{"compound": "amorphous Al2O3 with 7.2 OH per nm²", "system": "C atom (in a molecule with no bond to the surface; bonded to 3 C and Pt) of intact adsorbed Pt(MeCp)Me3, coverage 0.90 per nm²", "method": "PBEsol ΔSCF on r2SCAN+rVV10 geometries", "remark": "not checked against measurements; one small patch, and a learned potential made the glass; the surface is metastable, as it has a lower form", "core-level C 1s binding-energy shift (relative to C bonded to 3 C and Pt in gaseous Pt(MeCp)Me3) [eV]": -0.81}
{"compound": "bare RuAl (110) substrate", "system": "C atom (in CO; bonded to O, and to Ru of the surface; one of 2 alike) of reacted dicobalt hexacarbonyl tert-butylacetylene (split into C10H9Co2O4 (on Al and Ru), 2 × CO (on Ru) and H (on Ru)), coverage 1.00 per nm²", "method": "PBEsol ΔSCF on r2SCAN+rVV10 geometries", "remark": "not checked against measurements; other products may be lower", "core-level C 1s binding-energy shift (relative to C bonded to O and Co in gaseous CCTBA, a mean over 6 such atoms, after adding the adsorbate-free surface's work function) [eV]": -2.66}
{"compound": "hydroxylated monoclinic ZrO2(001), with 7.5 bridging OH per nm²", "system": "C atom (in C7H12HfNO; bonded to 3 H and N; one of 2 alike) of the adsorbed product of the step O-Hf(C5H5)(NMe2)2* + H2O → O-Hf(C5H5)(NMe2)(OH)* + HNMe2 (earlier: HfCp(NMe2)3 binds at O-H and loses NMe2 as HNMe2), coverage 0.93 per nm²", "method": "HSE06 ΔSCF on r2SCAN+rVV10 geometries", "remark": "not checked against measurements; the product may have lower forms", "BE(C 1s) − BE(C 1s of C bound to 3 H and one N in gas-phase HfCp(NMe2)3) [eV]": -0.45}
{"compound": "pristine copper (111) substrate", "system": "C atom (bonded to 3 H and C) of intact adsorbed AlH3(NEtMe2), coverage 1.14 per nm²", "method": "RPBE ΔSCF on r2SCAN+rVV10 geometries", "remark": "not checked against measurements; at best metastable, as a reacted form is lower; the hole is probably overscreened in this small cell; a charge-transfer final state, so the main line may lie higher", "core-level C 1s binding-energy shift (relative to C bonded to 3 H and C in gaseous AlH3(NEtMe2), after adding the adsorbate-free surface's work function) [eV]": -0.32}
{"compound": "bare Mo(110)", "system": "C atom (bonded to 3 H and O; one of 4 alike) of intact adsorbed Ti(OMe)4, coverage 0.89 per nm²", "method": "PBEsol ΔSCF on r2SCAN+rVV10 geometries", "remark": "not checked against measurements", "core-level C 1s binding-energy shift (relative to C bonded to 3 H and O in gaseous Ti(OMe)4, after adding the adsorbate-free surface's work function) [eV]": -1.02}
{"compound": "Ir(111), with a quarter layer of O in fcc hollows (2×2)", "system": "C atom (bonded to 3 H and C; one of 3 alike) of intact adsorbed dicobalt hexacarbonyl tert-butylacetylene, coverage 0.98 per nm²", "method": "RPBE ΔSCF on r2SCAN+rVV10 geometries", "remark": "not checked against measurements; at best metastable, as a reacted form is lower", "core-level C 1s binding-energy shift (relative to C bonded to 3 H and C in gaseous CCTBA, after adding the adsorbate-free surface's work function) [eV]": -1.16}
{"compound": "bare diamond(100), with symmetric dimers (2×1)", "system": "C atom (in C5H7O2; bonded to O and 2 C, and to C of the surface) of reacted acetylacetone (enol) (split into C5H7O2 (on C) and H (on C)), coverage 0.99 per nm²", "method": "HSE06 ΔSCF on r2SCAN+rVV10 geometries", "remark": "not checked against measurements; other products may be lower", "C 1s photoelectron peak shift on the binding-energy scale, measured from C bonded to O and 2 C in Hacac vapour with heavy neighbours 1.31, 1.38 and 1.49 Å away [eV]": -1.00}
{"compound": "bare TiSi2 (001) substrate (C54 phase)", "system": "C atom (bonded to N and 3 C; one of 2 alike) of intact adsorbed SiH2(NHtBu)2, coverage 0.64 per nm²", "method": "PBEsol ΔSCF on r2SCAN+rVV10 geometries", "remark": "not checked against measurements; the thin slab distorts; the surface is metastable, as it has a lower form; at best metastable, as a reacted form is lower; the hole is probably overscreened in this small cell", "core-level C 1s binding-energy shift (relative to C bonded to N and 3 C in gaseous SiH2(NHtBu)2, after adding the adsorbate-free surface's work function) [eV]": -0.75}